Simulation summary

Q: What does PBEsol give for AgCuS$_3$Sc$_2$Te (Cm, no. 8) (remark: doubtful)?
A: The electron effective mass m* is 0.87 m0.

Task: estimate the r²SCAN result for Gd$_3$In$_5$O$_{12}$ (Ia$\bar{3}$d, no. 230).
Answer: electron effective mass m* 0.29 m0

Task: estimate the HISS result for Sn3STe2 (Cm) (remark: doubtful).
Answer: electron effective mass m* 0.16 m0

Task: estimate the r2SCAN+rVV10 result for C$_{18}$H$_{12}$N$_4$ (P$\bar{1}$, no. 2).
Answer: electron effective mass m* 1.28 m0

Task: estimate the MS2 result for HfLu$_2$O$_6$Sr (R$\bar{3}$, no. 148) (ε$_{biax}$ = +2% in the (0001) plane).
Answer: electron effective mass m* 0.43 m0

Task: estimate the PBEsol result for monoclinic ZrO2 (P21/c) (+6.75% shear strain between [100] and [010]) (remark: doubtful).
Answer: electron effective mass m* 1.55 m0

Q: What does PBEsol give for AuF$_5$Mg (P$\bar{1}$, no. 2) (remark: doubtful)?
A: The electron effective mass m* is 3.31 m0.

Q: What does SG4 give for paraelectric thiourea (thiocarbamide) (external pressure of 2 GPa)?
A: The electron effective mass m* is 1.36 m0.

Task: estimate the rev-vdW-DF2 result for titanium trisulphide (P2$_1$/m, no. 11) (remark: doubtful: the gap is so narrow that the bands may be inverted).
Answer: electron effective mass m* 0.84 m0

Q: What does PBEsol give for barium zinc oxide (P3$_1$21, no. 152) (ε$_{biax}$ = -0.8% in the (10$\bar{1}$0) plane)?
A: The electron effective mass m* is 0.37 m0.

Q: What does LDA give for Br$_6$Li$_2$Sn (P$\bar{3}$1m, no. 162)?
A: The electron effective mass m* is 0.40 m0.

Task: estimate the HSE06+D3 result for 1T-hafnium(IV) sulfide (P$\bar{3}$m1, no. 164) ([0001] axis strained uniaxially by +2%).
Answer: electron effective mass m* 0.58 m0